Task: estimate the PBE result for NiCu3 (I4/mmm).
Answer: average DOS within approximately ±0.2 eV of the Fermi level 0.470 states/eV per atom and average electron speed at the Fermi level 5.399 10⁵ m/s

Task: estimate the WC result for ordered Zr0.25Hf0.75Si (Pm, No. 6).
Answer: average DOS within approximately ±0.2 eV of the Fermi level 0.233 states/eV per atom

Task: estimate the PBEsol result for a sheet of TiSeTe (in the unit cell of HfSeTe) (remark: doubtful).
Answer: average DOS within approximately ±0.2 eV of the Fermi level 0.286 states/eV per atom

Q: What does PBE give for Sn2Cu3Ag3 (R-3m, No. 166)?
A: The average DOS within approximately ±0.2 eV of the Fermi level is 0.243 states/eV per atom.

Task: estimate the r2SCAN result for NbTi2Zr2N5 (Immm, No. 71) (under biaxial strain of +3% in the (100) plane, other dimensions fixed).
Answer: average DOS within approximately ±0.2 eV of the Fermi level 0.413 states/eV per atom, strain-induced change in total energy 36.85 meV atom⁻¹ and avg. in-plane stress (+ = tension) 17.35 GPa

Q: What does LDA give for a sheet of WNbS2Se2?
A: The average DOS within approximately ±0.2 eV of the Fermi level is 0.539 states/eV per atom.

Q: What does PBE give for PbZnPSb (I212121, No. 24) (remark: doubtful)?
A: The average DOS within approximately ±0.2 eV of the Fermi level is 0.161 states/eV per atom.

Q: What does LDA give for ordered CoNiSi0.5Ge0.5 (P-6m2, No. 187)?
A: The average DOS within approximately ±0.2 eV of the Fermi level is 0.737 states/eV per atom.

Task: estimate the PW91 result for MnPtAgPb (F-43m).
Answer: average DOS within approximately ±0.2 eV of the Fermi level 0.426 states/eV per atom, average electron speed at the Fermi level 5.969 10⁵ m/s, spin polarisation near the Fermi level -23.75 % and largest single-site spin moment (m_max) 3.983 μB

Q: What does LDA give for Ca2PdHgO4 (P4/mmm) (remark: doubtful)?
A: The average DOS within approximately ±0.2 eV of the Fermi level is 0.179 states/eV per atom.

Task: estimate the optB88-vdW result for Pd3PtGe2Si2 (Pm, No. 6) (+4.5% [010]/[001] shear strain).
Answer: average DOS within approximately ±0.2 eV of the Fermi level 0.272 states/eV per atom, strain-induced change in total energy 6.514 meV atom⁻¹ and tangential stress 2.844 GPa

Task: estimate the r2SCAN result for NiRh2Ru (P3m1, No. 156) (in the unit cell of RuCo2Ni).
Answer: average DOS within approximately ±0.2 eV of the Fermi level 1.104 states/eV per atom and average electron speed at the Fermi level 3.904 10⁵ m/s